First-principles data

Formula	Space group	Functional	Remark	BaZrAs2O8–BaZrP2O8 mixing energy (C2/m endmembers as reference) [meV/atom]
monoclinic BaZrAsPO8	Cm	r2SCAN+rVV10	doubtful: it includes the strain energy of another functional's geometry	3.530